Simulation summary

With RPBE//rev-vdW-DF2, we obtain for SiH2CH3 on CoSi(100), Co/Si-terminated, precovered with EtCp at 1.9 nm⁻² (1.56 nm² surface supercell) (remark: the same calculation in rev-vdW-DF2 missed its lab check on clean surfaces) a formation energy (against CH4(g), SiH4(g) and H2(g)) of -0.27 eV. Calculations on interstitial O near the SiO2/Al0.25Ga0.75N interfaces on both polar faces (0.4 Å into the amorphous SiO2 from interface 2, the N face, (000-1), of Al0.25Ga0.75N against SiO2, bonded to 1 N + 1 Si at charge +1, bonded to 1 Al + 1 Ga + 1 Si at charge -2, Fermi level at the VBM of Al0.25Ga0.75N, against O2 molecules) with HISS (remark: one site in one model; not checked against measurements) yield a formation energy (charge 0) of -0.31 eV and a formation energy (charge -1) of 3.79 eV. With optB88-vdW//rev-vdW-DF2, we obtain for Pt(PF3) adsorbed on Pt(111) (remark: the same calculation in rev-vdW-DF2 missed its lab check) a formation energy (against Pt(s), HF(g), PH3(g) and H2(g)) of -2.42 eV. With optB88-vdW//rev-vdW-DF2, we obtain for SiCl* on Si-terminated Mo3Si(110) precovered with 14.8 Si*/nm² (1.35 nm² surface supercell) (remark: the same calculation in rev-vdW-DF2 missed its lab check on clean surfaces; the layer has a lower arrangement that the search missed) a formation energy (against SiH4(g), HCl(g) and H2(g)) of -0.82 eV.